{"formula": "trigonal CsRb2Br3", "sg": "P-3m1, trigonal", "xc": "r2SCAN", "ΔEf [eV per atom]": -2.00}
{"formula": "orthorhombic Sr2YCu3O7", "sg": "Pmmm, orthorhombic", "xc": "r2SCAN", "maximum on-site magnetic moment [μ_B]": 0.38, "saturation magnetisation μ_0M_s [T]": 0.00, "magnitude of the spin polarisation P at the Fermi energy [%]": 0.0, "magnetic energy difference ΔE = E_other − EFM (lowest-energy other order) [meV per magnetic atom]": -19}
{"formula": "monoclinic Rb2Te5", "sg": "C2/m, monoclinic", "xc": "r2SCAN", "density [g cm⁻³]": 4.74, "decomposition energy (negative if stable) [meV per atom]": -20, "cohesive energy of the solid [eV per atom]": 2.48}
{"formula": "monoclinic CeCrTaO6", "sg": "Cm, monoclinic", "xc": "PBE", "V/N [Å³/atom]": 13.3}
{"formula": "orthorhombic Cs2EuMg2Te4", "sg": "Ibam, orthorhombic", "xc": "PBE", "maximum on-site magnetic moment [μ_B]": 6.88, "saturation magnetisation μ_0M_s [T]": 0.21, "magnetic energy difference ΔE = E_other − EFM (lowest-energy other order) [meV per magnetic atom]": 0.0}
{"formula": "VNi3B4", "sg": "P63/m", "xc": "PBE", "ΔEf [eV per atom]": -0.34}
{"formula": "monoclinic Ra3Fe4O8Cl2", "sg": "C2/m, monoclinic", "xc": "r2SCAN", "ΔEf [eV per atom]": -2.17}
{"formula": "(SBrF2)(BF4)", "sg": "Pnma", "xc": "r2SCAN+D4", "net magnetization [Bohr magnetons per atom]": 0.00}
{"formula": "tetragonal BaMg5As4", "sg": "I-4m2, tetragonal", "xc": "HSEsol", "V/N [Å³/atom]": 24.4}
{"formula": "triclinic Os2SbAsTe2", "sg": "P-1, triclinic", "xc": "r2SCAN", "ΔEf [eV per atom]": -0.18}
{"formula": "tetragonal KAcSn2O6", "sg": "I-42m, tetragonal", "xc": "r2SCAN+rVV10", "V/N [Å³/atom]": 13.4}
{"formula": "orthorhombic Gd6Co2Sn", "sg": "Immm, orthorhombic", "xc": "PBE", "ΔEf [eV per atom]": -0.31}